ordered GaSe₀.₅S₀.₅ (No. 1) / LDA / volume: 22.3 Å³/atom